Simulation summary

PBEsol on HSE06 geometries run on wurtzite AlN (space group P63mc), Ag on Al's site, charge 0, spin 1, about C1 symmetry, nucleus: Al with 4 N at 1.88 to 1.90 Å, 4.6 Å from the atom with the most spin (remark: the isotropic part lacks core polarization) finished: ²⁷Al Fermi contact coupling A_iso = -6.25 MHz, ²⁷Al dipolar hyperfine coupling b (A∥ = a_iso + 2b) = 0.31 MHz